Simulation summary

With LDA, we obtain for a Li substitutional on Zn (LiZn) in triclinic Cd1 Hg1 S3 Zn1 (space group P1, no. 1) (1 in 4) a calculated widest gap near the Fermi level of 0.799 eV and a calculated gap between filled and empty levels of 0.000 eV.
Calculations on the (110) surface of ScNbRuRh (space group F-43m) (11.2 Å film) with LDA yield a density of states within about 0.2 eV of the Fermi level of 0.742 states/eV per atom.
Calculations on ZrV6MnFe (space group Cm) with SevenNet-l3i5 (machine-learned potential) yield a transverse speed of sound in a polycrystal of 2.004 km/s and an elastic Debye temperature of 282.4 K.
With rVV10, we obtain for the tetragonal Al2 Ca1 Ga2 (100) surface (space group P4/nmm, no. 129) (8.6 Å film) (remark: doubtful: it includes the strain energy of another functional's geometry) a surface energy of 0.8 J/m².
Calculations on a neutral Se vacancy (VSe) (site 2 of 3) in orthorhombic Hg1 S3 Se3 Zn5 (space group Pmm2, no. 25) (24-atom cell, from the pure elements) with HSE06 (remark: doubtful: it includes the strain energy of another functional's geometry) yield a formation energy of 3.4 eV.
With PBEsol, we obtain for MgPtPdGe (space group F-43m) (remark: without LO-TO splitting) a highest zone-center phonon frequency of 284 cm⁻¹.
Calculations on the (110) surface of Fe8Zn (space group I4/mmm) (11.9 Å film) with optPBE-vdW yield a work function of 4.9 eV.
Calculations on the tetragonal Nb1 Pd3 Zr4 (110) surface (space group P4/mmm, no. 123) (4.8 Å film) with r²SCAN+D3(BJ) yield a density of states within about 0.2 eV of the Fermi level of 1.183 states/eV per atom.
Calculations on a Co substitutional on Cu (CoCu) (8-fold site) in rhombohedral Cu1 Fe1 Sb1 (space group R3m, no. 160) (1 in 8) with BEEF-vdW (remark: doubtful) yield a net spin moment of the cell of 16.64 μB.
With PBEsol, we obtain for rhombohedral Ir2 Ni3 (space group R-3m, no. 166) a bulk modulus of 280 GPa.
With MACE-MPA-0 (machine-learned potential), we obtain for a B substitutional on C (BC) in rhombohedral C2 Li1 O6 Sc1 (space group R-3, no. 148) (1 in 8) a substitution energy of -1.8 eV.
Calculations on monoclinic ordered PbS<sub>0.75</sub>Se<sub>0.25</sub> (space group P2<sub>1</sub>/m, no. 11) with MACE-MPA-0 (machine-learned potential) yield a volume of 28 Å³ per atom.
With PBEsol, we obtain for Ru2Ga (space group P21/m) (remark: doubtful: it relaxed to a cell whose proportions differ from the given one's by over 8%) a volume of 13 Å³ per atom.
With r²SCAN+rVV10, we obtain for an In substitutional on Cu (InCu) in delafossite YCuO<sub>2</sub> (space group R-3m, no. 166) (1 in 13) a substitution energy of 0.4 eV.
Calculations on neutral interstitial F (F<sub>i</sub>) in triclinic Cd5 Se3 Te4 Zn2 (space group P1, no. 1) (28-atom cell) with HSE06 yield a calculated widest gap near the Fermi level of 1.603 eV and a calculated gap between filled and empty levels of 0.000 eV.
With MS-PBEl, we obtain for the tetragonal Al3 Zr5 (101) surface (space group I4/mcm, no. 140) (12.0 Å film) a density of states within about 0.2 eV of the Fermi level of 1.205 states/eV per atom.
With PBEsol, we obtain for the trigonal In1 Sb1 Sn1 (11-20) surface (space group P3m1, no. 156) (4.3 Å film) a surface energy of 0.5 J/m².
Calculations on neutral antisite Tl on the Os sublattice (TlOs) in rhombohedral O3 Os1 Tl1 (space group R-3, no. 148) (40-atom cell) with HSEsol (remark: doubtful: the cells may be in different spin or electronic states, so their differences needn't come from the stated change) yield a calculated gap between filled and empty levels of 0.321 eV.
With HSE06, we obtain for a Ti substitutional on Ta (TiTa) (14-fold site) in trigonal Mo4 Ta3 W2 (space group P-3m1, no. 164) (1 in 12) a density of states within about 0.4 eV of the Fermi level of 0.449 states/eV per atom.
With MACE-MPA-0 (machine-learned potential), we obtain for the tetragonal Al1 Cu1 Pt2 (100) surface (space group I4/mmm, no. 139) (9.9 Å film) a surface energy of 1.6 J/m².
With PBEsol+D3, we obtain for the rhombohedral ordered BaSe<sub>0.5</sub>Te<sub>0.5</sub> (11-20) surface (space group R-3m, no. 166) (14.3 Å film) an ionization potential of 3.7 eV.
Calculations on the (010) surface of Co2AgCu2Al5 (space group Cm) (4.0 Å film) with HSE12s (remark: doubtful: it includes the strain energy of another functional's geometry) yield a surface energy of 1.4 J/m².
Calculations on rutile IrO<sub>2</sub> with LDA yield a density of states within about 0.4 eV of the Fermi level of 0.465 states/eV per atom.
With TM, we obtain for trigonal Na2 O2 Sr1 (space group P-3m1, no. 164) a calculated band gap of 2.6 eV.